Relaxed structures from a DFT study of Rh(C2H4)2Cp adsorbed on Rh(211) precovered with 7.9 O per nm²

They can include metastable forms and reference structures, such as a clean host or a free molecule. Learned potentials proposed many of the starting structures, and made any amorphous part.

A slab (C9H13O14Rh121), relaxed in rev-vdW-DF2 with the first 60 atoms held:
157
Lattice="13.4753 0 0 -2.6951 13.2031 0 0 0 27.5" pbc="T T F"
Rh 6.738 0 6
Rh -0.27 1.32 6
Rh 6.199 2.641 6
Rh -0.808 3.961 6
Rh 5.66 5.281 6
Rh -1.347 6.601 6
Rh 5.121 7.922 6
Rh -1.887 9.242 6
Rh 4.582 10.562 6
Rh -2.426 11.883 6
Rh 2.156 0.44 6.778
Rh 8.624 1.76 6.778
Rh 1.617 3.081 6.778
Rh 8.085 4.401 6.778
Rh 1.078 5.721 6.778
Rh 7.546 7.042 6.778
Rh 0.539 8.362 6.778
Rh 7.007 9.682 6.778
Rh 0 11.002 6.778
Rh 6.468 12.323 6.778
Rh 11.05 0.88 7.556
Rh 4.043 2.2 7.556
Rh 10.511 3.521 7.556
Rh 3.504 4.841 7.556
Rh 9.972 6.161 7.556
Rh 2.965 7.482 7.556
Rh 9.433 8.802 7.556
Rh 2.426 10.122 7.556
Rh 8.894 11.443 7.556
Rh 1.887 12.763 7.556
Rh 0 0 8.334
Rh 6.468 1.32 8.334
Rh -0.539 2.641 8.334
Rh 5.929 3.961 8.334
Rh -1.078 5.281 8.334
Rh 5.39 6.601 8.334
Rh -1.617 7.922 8.334
Rh 4.851 9.242 8.334
Rh -2.156 10.562 8.334
Rh 4.312 11.883 8.334
Rh 8.894 0.44 9.112
Rh 1.887 1.76 9.112
Rh 8.355 3.081 9.112
Rh 1.347 4.401 9.112
Rh 7.816 5.721 9.112
Rh 0.808 7.042 9.112
Rh 7.277 8.362 9.112
Rh 0.27 9.682 9.112
Rh 6.738 11.002 9.112
Rh -0.269 12.323 9.112
Rh 4.312 0.88 9.89
Rh 10.78 2.2 9.89
Rh 3.773 3.521 9.89
Rh 10.241 4.841 9.89
Rh 3.234 6.161 9.89
Rh 9.702 7.482 9.89
Rh 2.695 8.802 9.89
Rh 9.163 10.122 9.89
Rh 2.156 11.443 9.89
Rh 8.624 12.763 9.89
Rh 6.729 0.009 10.649
Rh -0.264 1.305 10.635
Rh 6.182 2.66 10.649
Rh 12.658 3.951 10.635
Rh 5.099 7.931 10.64
Rh 4.577 10.582 10.642
Rh 5.636 5.314 10.66
Rh 12.109 6.576 10.687
Rh -1.878 9.227 10.661
Rh -2.424 11.871 10.651
Rh 2.169 0.422 11.403
Rh 8.607 1.764 11.413
Rh 1.617 3.073 11.383
Rh 8.064 4.427 11.394
Rh 1.051 5.707 11.412
Rh 7.51 7.052 11.406
Rh 0.531 8.349 11.441
Rh 7.005 9.698 11.373
Rh -0.004 10.995 11.421
Rh 6.472 12.323 11.419
Rh 11.04 0.87 12.169
Rh 4.024 2.187 12.231
Rh 10.465 3.525 12.181
Rh 3.508 4.795 12.182
Rh 9.914 6.173 12.224
Rh 2.927 7.484 12.177
Rh 9.424 8.8 12.194
Rh 2.432 10.116 12.185
Rh 8.892 11.434 12.207
Rh 1.887 12.753 12.187
Rh 12.924 2.552 12.931
Rh 6.484 1.375 12.984
Rh 5.92 3.99 13.026
Rh 11.794 7.838 13.007
Rh 4.857 9.336 12.964
Rh 11.307 10.508 13.021
Rh 4.284 11.928 13.028
Rh 10.742 13.154 13.024
Rh 12.32 5.151 13.095
Rh 5.298 6.644 13.075
Rh 8.297 3.126 13.671
Rh 1.367 4.331 13.733
Rh 7.707 5.775 13.742
Rh 7.248 8.388 13.679
Rh 8.886 0.552 13.809
Rh 1.975 1.719 13.825
Rh 0.768 6.902 13.826
Rh -0.21 12.249 14.006
Rh 0.305 9.508 14.066
Rh 6.782 11.063 14.142
Rh 4.447 0.899 14.505
Rh 3.142 5.981 14.546
Rh 10.915 2.421 14.563
O 0.495 2.783 14.595
Rh 9.994 4.904 14.631
Rh 9.564 7.47 14.589
Rh 2.986 8.679 14.625
Rh 9.232 10.138 14.565
Rh 2.277 11.355 14.55
Rh 8.703 12.845 14.55
O 1.019 0.178 14.659
Rh 3.84 3.445 14.669
O -0.683 7.899 14.693
O 5.892 9.395 14.666
O -1.172 10.663 14.693
O 5.237 12.248 14.705
O 11.799 4.195 14.866
O 4.452 7.325 14.87
Rh 6.388 2.719 15.329
O 1.366 5.631 15.284
O 10.123 0.914 15.429
O 1.698 9.743 15.542
O 1.103 12.628 15.548
O 8.102 11.327 15.655
C 7.206 5.819 15.814
O 9.91 8.882 15.817
H 6.202 6.238 15.924
H 6.396 0.007 16.123
C 7.449 4.406 16.238
C 8.359 6.632 16.25
H 1.854 3.574 16.537
C 8.924 4.365 16.489
C 2.841 3.109 16.589
C 9.423 5.701 16.615
C 6.242 0.939 16.672
H 8.356 1.378 16.672
H 2.845 2.042 16.823
C 3.98 3.889 16.826
H 8.212 7.582 16.772
C 7.367 1.699 17.007
H 9.409 3.508 16.96
H 3.899 4.969 16.974
H 6.868 4.184 17.157
H 10.317 5.99 17.169
H 5.336 0.992 17.281
H 4.864 3.429 17.274
H 7.349 2.335 17.895

A slab (C9H13O14Rh121), relaxed in rev-vdW-DF2 with the first 60 atoms held:
157
Lattice="13.4753 0 0 -2.6951 13.2031 0 0 0 27.5" pbc="T T F"
Rh 6.738 0 6
Rh -0.27 1.32 6
Rh 6.199 2.641 6
Rh -0.808 3.961 6
Rh 5.66 5.281 6
Rh -1.347 6.601 6
Rh 5.121 7.922 6
Rh -1.887 9.242 6
Rh 4.582 10.562 6
Rh -2.426 11.883 6
Rh 2.156 0.44 6.778
Rh 8.624 1.76 6.778
Rh 1.617 3.081 6.778
Rh 8.085 4.401 6.778
Rh 1.078 5.721 6.778
Rh 7.546 7.042 6.778
Rh 0.539 8.362 6.778
Rh 7.007 9.682 6.778
Rh 0 11.002 6.778
Rh 6.468 12.323 6.778
Rh 11.05 0.88 7.556
Rh 4.043 2.2 7.556
Rh 10.511 3.521 7.556
Rh 3.504 4.841 7.556
Rh 9.972 6.161 7.556
Rh 2.965 7.482 7.556
Rh 9.433 8.802 7.556
Rh 2.426 10.122 7.556
Rh 8.894 11.443 7.556
Rh 1.887 12.763 7.556
Rh 0 0 8.334
Rh 6.468 1.32 8.334
Rh -0.539 2.641 8.334
Rh 5.929 3.961 8.334
Rh -1.078 5.281 8.334
Rh 5.39 6.601 8.334
Rh -1.617 7.922 8.334
Rh 4.851 9.242 8.334
Rh -2.156 10.562 8.334
Rh 4.312 11.883 8.334
Rh 8.894 0.44 9.112
Rh 1.887 1.76 9.112
Rh 8.355 3.081 9.112
Rh 1.347 4.401 9.112
Rh 7.816 5.721 9.112
Rh 0.808 7.042 9.112
Rh 7.277 8.362 9.112
Rh 0.27 9.682 9.112
Rh 6.738 11.002 9.112
Rh -0.269 12.323 9.112
Rh 4.312 0.88 9.89
Rh 10.78 2.2 9.89
Rh 3.773 3.521 9.89
Rh 10.241 4.841 9.89
Rh 3.234 6.161 9.89
Rh 9.702 7.482 9.89
Rh 2.695 8.802 9.89
Rh 9.163 10.122 9.89
Rh 2.156 11.443 9.89
Rh 8.624 12.763 9.89
Rh 12.107 6.59 10.621
Rh 5.108 7.929 10.632
Rh 4.582 10.58 10.638
Rh 6.726 0.007 10.652
Rh 13.202 1.314 10.653
Rh 6.18 2.656 10.651
Rh 12.66 3.961 10.66
Rh 5.638 5.312 10.657
Rh 11.589 9.233 10.665
Rh 11.05 11.877 10.654
Rh 2.163 0.425 11.409
Rh 8.608 1.763 11.414
Rh 1.61 3.072 11.392
Rh 8.068 4.416 11.392
Rh 1.068 5.709 11.387
Rh 7.519 7.045 11.404
Rh 0.533 8.349 11.44
Rh 7.007 9.695 11.374
Rh -0.005 10.996 11.415
Rh 6.473 12.322 11.414
Rh 11.035 0.874 12.186
Rh 4.012 2.187 12.236
Rh 10.488 3.523 12.208
Rh 3.505 4.797 12.181
Rh 2.929 7.475 12.178
Rh 9.426 8.79 12.19
Rh 2.444 10.123 12.174
Rh 8.898 11.429 12.206
Rh 1.882 12.758 12.189
Rh 9.905 6.145 12.251
Rh 6.474 1.376 12.991
Rh 12.871 2.617 12.986
Rh 5.921 3.985 13.027
Rh 12.315 5.26 12.997
Rh 11.814 7.885 12.983
Rh 4.854 9.322 12.958
Rh 11.308 10.51 13.015
Rh 4.269 11.909 13.025
Rh 10.73 13.169 13.037
Rh 5.315 6.636 13.061
Rh 8.301 3.111 13.668
Rh 1.356 4.343 13.738
Rh 7.719 5.755 13.734
Rh 7.259 8.367 13.677
Rh 8.847 0.495 13.775
Rh 1.929 1.737 13.839
Rh 0.744 6.974 13.836
Rh 0.323 9.559 13.825
Rh 6.774 11.027 14.112
Rh -0.245 12.252 14.055
Rh 4.422 0.906 14.506
Rh 3.156 5.992 14.527
O -1.142 6.649 14.453
Rh 10.818 2.283 14.602
O 0.448 2.831 14.622
Rh 9.578 7.435 14.6
Rh 2.947 8.676 14.599
Rh 9.246 10.097 14.565
Rh 2.251 11.372 14.554
Rh 8.685 12.788 14.56
O 0.985 0.192 14.684
Rh 3.821 3.454 14.665
Rh 10.08 4.856 14.712
O 5.897 9.366 14.659
O -1.14 10.569 14.68
O 5.216 12.192 14.709
O 4.437 7.357 14.852
Rh 6.376 2.725 15.325
O 1.385 5.675 15.255
O 1.576 9.713 15.431
O 10.052 0.776 15.455
O 11.448 3.771 15.53
O 8.092 11.252 15.645
O 1.09 12.634 15.563
C 7.162 5.854 15.784
O 9.987 8.857 15.799
H 6.155 6.27 15.875
H 6.424 0.019 16.122
C 7.408 4.45 16.221
C 8.308 6.68 16.225
H 1.837 3.638 16.537
C 8.867 4.42 16.515
C 2.809 3.141 16.583
C 9.36 5.757 16.636
C 6.252 0.946 16.673
H 8.356 1.419 16.694
H 8.144 7.635 16.733
H 2.779 2.073 16.815
C 3.974 3.88 16.823
C 7.358 1.727 17.017
H 9.353 3.572 16.997
H 3.934 4.963 16.975
H 6.797 4.209 17.116
H 10.24 6.053 17.209
H 5.338 0.984 17.271
H 4.838 3.385 17.273
H 7.321 2.369 17.901

A slab (C9H13O14Rh121), relaxed in rev-vdW-DF2 with the first 60 atoms held:
157
Lattice="13.4753 0 0 -2.6951 13.2031 0 0 0 27.5" pbc="T T F"
Rh 6.738 0 6
Rh -0.27 1.32 6
Rh 6.199 2.641 6
Rh -0.808 3.961 6
Rh 5.66 5.281 6
Rh -1.347 6.601 6
Rh 5.121 7.922 6
Rh -1.887 9.242 6
Rh 4.582 10.562 6
Rh -2.426 11.883 6
Rh 2.156 0.44 6.778
Rh 8.624 1.76 6.778
Rh 1.617 3.081 6.778
Rh 8.085 4.401 6.778
Rh 1.078 5.721 6.778
Rh 7.546 7.042 6.778
Rh 0.539 8.362 6.778
Rh 7.007 9.682 6.778
Rh 0 11.002 6.778
Rh 6.468 12.323 6.778
Rh 11.05 0.88 7.556
Rh 4.043 2.2 7.556
Rh 10.511 3.521 7.556
Rh 3.504 4.841 7.556
Rh 9.972 6.161 7.556
Rh 2.965 7.482 7.556
Rh 9.433 8.802 7.556
Rh 2.426 10.122 7.556
Rh 8.894 11.443 7.556
Rh 1.887 12.763 7.556
Rh 0 0 8.334
Rh 6.468 1.32 8.334
Rh -0.539 2.641 8.334
Rh 5.929 3.961 8.334
Rh -1.078 5.281 8.334
Rh 5.39 6.601 8.334
Rh -1.617 7.922 8.334
Rh 4.851 9.242 8.334
Rh -2.156 10.562 8.334
Rh 4.312 11.883 8.334
Rh 8.894 0.44 9.112
Rh 1.887 1.76 9.112
Rh 8.355 3.081 9.112
Rh 1.347 4.401 9.112
Rh 7.816 5.721 9.112
Rh 0.808 7.042 9.112
Rh 7.277 8.362 9.112
Rh 0.27 9.682 9.112
Rh 6.738 11.002 9.112
Rh -0.269 12.323 9.112
Rh 4.312 0.88 9.89
Rh 10.78 2.2 9.89
Rh 3.773 3.521 9.89
Rh 10.241 4.841 9.89
Rh 3.234 6.161 9.89
Rh 9.702 7.482 9.89
Rh 2.695 8.802 9.89
Rh 9.163 10.122 9.89
Rh 2.156 11.443 9.89
Rh 8.624 12.763 9.89
Rh 12.655 3.974 10.62
Rh 5.651 5.249 10.643
Rh 12.107 6.63 10.636
Rh 5.117 7.904 10.613
Rh 11.031 11.902 10.645
Rh 4.041 13.184 10.643
Rh 13.189 1.356 10.659
Rh 6.189 2.615 10.689
Rh 11.561 9.27 10.676
Rh 4.57 10.531 10.668
Rh 2.147 0.456 11.379
Rh 8.086 4.379 11.363
Rh 1.066 5.745 11.403
Rh 7.531 7.016 11.405
Rh 0.52 8.383 11.379
Rh 6.975 9.653 11.424
Rh 6.462 12.308 11.383
Rh 8.602 1.736 11.46
Rh 1.586 3.089 11.465
Rh -0.045 11.002 11.459
Rh 11.046 0.871 12.154
Rh 4.037 2.22 12.174
Rh 10.479 3.532 12.204
Rh 3.517 4.839 12.156
Rh 9.969 6.146 12.199
Rh 2.939 7.49 12.182
Rh 9.435 8.772 12.165
Rh 2.395 10.134 12.165
Rh 8.866 11.432 12.189
Rh 1.874 12.773 12.19
Rh -1.054 5.362 12.901
Rh 5.398 6.521 12.915
Rh 13.429 0.113 12.975
Rh 4.873 9.109 13.045
Rh 4.327 11.762 12.987
Rh 6.496 1.206 13.075
Rh -0.544 2.788 13.064
Rh 5.907 3.888 13.132
Rh 11.781 7.964 13.071
Rh 11.251 10.658 13.084
Rh 1.316 4.57 13.741
Rh 7.792 5.63 13.68
Rh 0.771 7.15 13.733
Rh 7.285 8.249 13.715
Rh 6.774 10.873 13.744
Rh -0.287 12.407 13.741
Rh 8.924 0.361 13.824
Rh 8.406 3.015 13.779
Rh 1.825 1.894 13.866
Rh 0.186 9.817 13.866
O 1.023 0.266 14.637
Rh 4.255 1.092 14.612
Rh 10.804 2.039 14.557
Rh 3.721 3.695 14.553
Rh 3.355 6.401 14.584
Rh 9.639 7.252 14.617
Rh 2.673 9.002 14.589
Rh 9.106 9.876 14.64
Rh 2.22 11.72 14.633
O 5.411 11.898 14.65
Rh 8.805 12.541 14.633
O 7.093 4.11 14.746
Rh 10.783 4.734 14.704
O -0.606 8.162 14.705
O 5.926 0.209 14.846
O 4.362 8.091 14.806
O 12.176 3.33 14.916
O 10.355 11.298 14.861
O 2.378 4.944 15.393
O 1.395 10.16 15.439
O 10.144 0.457 15.461
O 2.948 2.138 15.53
O 8.203 8.387 15.487
O 10.388 6.087 15.899
H 6.109 6.264 16.082
H 5.554 2.671 16.386
H 8.841 2.916 16.868
H 6.996 1.718 17.022
C 6.136 6.126 17.161
C 6.161 2.387 17.253
H 9.448 4.505 17.579
H 4.121 5.244 17.623
C 8.838 3.609 17.716
H 8.201 6.81 17.697
C 5.098 5.573 17.974
C 7.242 6.407 18.018
Rh 6.822 4.208 18.159
C 5.625 2.449 18.55
H 4.591 2.769 18.697
C 8.505 3.161 19.008
H 8.258 2.11 19.174
H 6.036 1.837 19.355
C 5.531 5.615 19.35
C 6.853 6.127 19.372
H 8.874 3.689 19.889
H 4.951 5.298 20.212
H 7.475 6.262 20.253

A slab (C9H13O14Rh121), relaxed in rev-vdW-DF2 with the first 60 atoms held:
157
Lattice="13.4753 0 0 -2.6951 13.2031 0 0 0 27.5" pbc="T T F"
Rh 6.738 0 6
Rh -0.27 1.32 6
Rh 6.199 2.641 6
Rh -0.808 3.961 6
Rh 5.66 5.281 6
Rh -1.347 6.601 6
Rh 5.121 7.922 6
Rh -1.887 9.242 6
Rh 4.582 10.562 6
Rh -2.426 11.883 6
Rh 2.156 0.44 6.778
Rh 8.624 1.76 6.778
Rh 1.617 3.081 6.778
Rh 8.085 4.401 6.778
Rh 1.078 5.721 6.778
Rh 7.546 7.042 6.778
Rh 0.539 8.362 6.778
Rh 7.007 9.682 6.778
Rh 0 11.002 6.778
Rh 6.468 12.323 6.778
Rh 11.05 0.88 7.556
Rh 4.043 2.2 7.556
Rh 10.511 3.521 7.556
Rh 3.504 4.841 7.556
Rh 9.972 6.161 7.556
Rh 2.965 7.482 7.556
Rh 9.433 8.802 7.556
Rh 2.426 10.122 7.556
Rh 8.894 11.443 7.556
Rh 1.887 12.763 7.556
Rh 0 0 8.334
Rh 6.468 1.32 8.334
Rh -0.539 2.641 8.334
Rh 5.929 3.961 8.334
Rh -1.078 5.281 8.334
Rh 5.39 6.601 8.334
Rh -1.617 7.922 8.334
Rh 4.851 9.242 8.334
Rh -2.156 10.562 8.334
Rh 4.312 11.883 8.334
Rh 8.894 0.44 9.112
Rh 1.887 1.76 9.112
Rh 8.355 3.081 9.112
Rh 1.347 4.401 9.112
Rh 7.816 5.721 9.112
Rh 0.808 7.042 9.112
Rh 7.277 8.362 9.112
Rh 0.27 9.682 9.112
Rh 6.738 11.002 9.112
Rh -0.269 12.323 9.112
Rh 4.312 0.88 9.89
Rh 10.78 2.2 9.89
Rh 3.773 3.521 9.89
Rh 10.241 4.841 9.89
Rh 3.234 6.161 9.89
Rh 9.702 7.482 9.89
Rh 2.695 8.802 9.89
Rh 9.163 10.122 9.89
Rh 2.156 11.443 9.89
Rh 8.624 12.763 9.89
Rh 13.2 1.329 10.642
Rh 5.645 5.271 10.634
Rh 5.104 7.924 10.636
Rh 11.581 9.234 10.62
Rh -2.425 11.882 10.618
Rh 6.722 0.007 10.665
Rh 6.185 2.626 10.665
Rh 12.658 3.951 10.681
Rh 12.103 6.604 10.697
Rh 4.577 10.565 10.653
Rh 2.164 0.445 11.399
Rh 8.613 1.759 11.415
Rh 8.073 4.393 11.392
Rh 1.059 5.716 11.419
Rh 7.514 7.039 11.407
Rh 0.51 8.339 11.4
Rh 7.002 9.69 11.402
Rh -0.003 11.002 11.421
Rh 6.452 12.325 11.432
Rh 1.579 3.067 11.46
Rh 11.048 0.867 12.172
Rh 4.022 2.214 12.178
Rh 10.501 3.563 12.186
Rh 3.452 4.845 12.191
Rh 9.944 6.162 12.212
Rh 2.955 7.476 12.199
Rh 9.413 8.796 12.206
Rh 2.441 10.104 12.184
Rh 8.901 11.449 12.198
Rh 1.887 12.742 12.18
Rh 5.346 6.588 12.949
Rh -2.127 10.563 12.889
Rh -2.675 13.163 12.93
Rh 6.457 1.319 13.037
Rh 5.822 3.96 13.006
Rh -1.074 5.31 13.047
Rh 4.827 9.217 13.045
Rh 4.268 11.86 13.023
Rh 12.907 2.628 13.103
Rh 11.819 7.956 13.112
Rh 8.319 3.124 13.747
Rh 7.772 5.752 13.713
Rh 0.812 7.031 13.722
Rh 7.284 8.307 13.731
Rh 0.277 9.636 13.667
Rh 8.902 0.463 13.839
Rh 1.879 1.779 13.826
Rh 1.24 4.441 13.84
Rh -0.234 12.241 13.833
Rh 6.766 10.989 13.966
Rh 10.641 2.294 14.527
Rh 3.69 3.566 14.498
Rh 10.26 4.875 14.542
Rh 2.129 11.345 14.51
O 1.013 0.14 14.604
O 6.874 4.243 14.639
Rh 3.316 6.165 14.581
Rh 2.759 8.78 14.566
Rh 9.423 10.14 14.565
Rh 4.33 0.874 14.707
Rh 9.576 7.366 14.719
O 5.937 9.303 14.703
O 5.295 12.153 14.667
Rh 8.884 12.952 14.654
O 10.913 8.869 14.832
O 6.143 1.262 14.927
O 12.37 1.594 14.868
O 8.885 1.917 15.27
O 8.157 11.328 15.407
O 2.965 2.031 15.538
O 0.854 12.474 15.544
Rh -1.203 6.782 15.647
H -0.225 9.412 15.733
H -0.234 3.533 15.823
C 0.568 4.282 15.834
O 3.862 4.853 15.873
O 3.197 7.508 15.922
O 2.67 10.184 15.884
H 1.483 3.849 16.28
C 0.007 8.491 16.306
H 8.405 4.024 16.389
C 9.076 4.881 16.362
C 8.595 6.276 16.41
H 1.06 8.246 16.427
H 7.538 6.538 16.478
C 0.201 5.526 16.561
C 10.44 4.866 16.768
H 1.082 6.146 16.784
C 9.668 7.087 16.889
H 10.977 3.978 17.101
C 10.84 6.219 17.162
C -0.896 8.143 17.31
H 9.531 8.064 17.352
H -0.303 5.264 17.511
H 11.674 8.734 17.458
H 11.337 6.317 18.13
H -0.527 7.604 18.186

A slab (O14Rh120), relaxed in rev-vdW-DF2 with the first 60 atoms held:
134
Lattice="13.4753 0 0 -2.6951 13.2031 0 0 0 27.5" pbc="T T F"
Rh 6.738 0 6
Rh -0.27 1.32 6
Rh 6.199 2.641 6
Rh -0.808 3.961 6
Rh 5.66 5.281 6
Rh -1.347 6.601 6
Rh 5.121 7.922 6
Rh -1.887 9.242 6
Rh 4.582 10.562 6
Rh -2.426 11.883 6
Rh 2.156 0.44 6.778
Rh 8.624 1.76 6.778
Rh 1.617 3.081 6.778
Rh 8.085 4.401 6.778
Rh 1.078 5.721 6.778
Rh 7.546 7.042 6.778
Rh 0.539 8.362 6.778
Rh 7.007 9.682 6.778
Rh 0 11.002 6.778
Rh 6.468 12.323 6.778
Rh 11.05 0.88 7.556
Rh 4.043 2.2 7.556
Rh 10.511 3.521 7.556
Rh 3.504 4.841 7.556
Rh 9.972 6.161 7.556
Rh 2.965 7.482 7.556
Rh 9.433 8.802 7.556
Rh 2.426 10.122 7.556
Rh 8.894 11.443 7.556
Rh 1.887 12.763 7.556
Rh 0 0 8.334
Rh 6.468 1.32 8.334
Rh -0.539 2.641 8.334
Rh 5.929 3.961 8.334
Rh -1.078 5.281 8.334
Rh 5.39 6.601 8.334
Rh -1.617 7.922 8.334
Rh 4.851 9.242 8.334
Rh -2.156 10.562 8.334
Rh 4.312 11.883 8.334
Rh 8.894 0.44 9.112
Rh 1.887 1.76 9.112
Rh 8.355 3.081 9.112
Rh 1.347 4.401 9.112
Rh 7.816 5.721 9.112
Rh 0.808 7.042 9.112
Rh 7.277 8.362 9.112
Rh 0.27 9.682 9.112
Rh 6.738 11.002 9.112
Rh -0.269 12.323 9.112
Rh 4.312 0.88 9.89
Rh 10.78 2.2 9.89
Rh 3.773 3.521 9.89
Rh 10.241 4.841 9.89
Rh 3.234 6.161 9.89
Rh 9.702 7.482 9.89
Rh 2.695 8.802 9.89
Rh 9.163 10.122 9.89
Rh 2.156 11.443 9.89
Rh 8.624 12.763 9.89
Rh 13.201 1.324 10.638
Rh 5.635 5.268 10.644
Rh 5.094 7.923 10.648
Rh 11.583 9.236 10.613
Rh -2.425 11.881 10.617
Rh 6.723 0.007 10.67
Rh 6.181 2.626 10.675
Rh 12.657 3.947 10.672
Rh 12.108 6.608 10.666
Rh 4.573 10.567 10.663
Rh 2.169 0.442 11.398
Rh 8.609 1.755 11.42
Rh 1.584 3.058 11.445
Rh 8.056 4.382 11.391
Rh 1.052 5.716 11.393
Rh 7.501 7.04 11.413
Rh 0.507 8.351 11.401
Rh 6.996 9.692 11.405
Rh -0.007 11.007 11.423
Rh 6.453 12.325 11.438
Rh 11.053 0.865 12.177
Rh 4.026 2.212 12.189
Rh 10.494 3.528 12.161
Rh 3.473 4.85 12.191
Rh 9.932 6.156 12.154
Rh 2.953 7.479 12.211
Rh 9.418 8.821 12.161
Rh 2.434 10.107 12.196
Rh 8.905 11.446 12.215
Rh 1.886 12.743 12.186
Rh -2.12 10.554 12.895
Rh -2.669 13.161 12.925
Rh 6.467 1.324 13.044
Rh 5.826 3.962 13.043
Rh -1.072 5.293 13.012
Rh 5.353 6.593 12.961
Rh 4.269 11.865 13.036
Rh 12.913 2.623 13.118
Rh -1.617 7.944 13.121
Rh 4.807 9.217 13.056
Rh 1.288 4.441 13.689
Rh 7.793 5.753 13.746
Rh 0.813 7.025 13.693
Rh 0.273 9.623 13.677
Rh 1.873 1.779 13.839
Rh 8.315 3.148 13.791
Rh 7.304 8.306 13.766
Rh -0.235 12.23 13.841
Rh 8.929 0.496 13.852
Rh 6.778 11.005 13.951
Rh 10.281 4.917 14.41
Rh 9.643 7.376 14.446
Rh 3.661 3.564 14.522
Rh 2.126 11.343 14.526
O 1.008 0.126 14.603
Rh 10.655 2.37 14.575
Rh 3.291 6.164 14.588
Rh 2.683 8.773 14.611
Rh 9.476 10.079 14.606
Rh 8.892 12.977 14.648
Rh 4.333 0.877 14.717
O 6.899 4.275 14.682
O 5.949 9.314 14.681
O 5.321 12.175 14.662
O 6.144 1.263 14.93
O 12.375 1.624 14.865
O 10.949 8.756 14.873
O 8.903 1.937 15.287
O 8.209 11.316 15.359
O 2.957 2.014 15.545
O 0.853 12.483 15.546
O 3.798 4.85 15.885
O 3.175 7.502 15.923
O 2.595 10.174 15.915
